Simulation summary

| Formula | Case | Theory | Remark | (+1/0) charge transition level above the VBM of amorphous InGa3Zn2O8 [eV] |
|---|---|---|---|---|
| O-deficient site (V_O) with added S close to the a-HfO2/a-InGa3Zn2O8 interface | a-HfO2 side of interface 1, d = 0.2 Å | DFT (r2SCAN) | one site in one model; a metastable level in HSE06; the glass itself may hold the carrier; includes a wider rearrangement of the stack; the same calculation in HSE06 missed its lab check | 1.09 |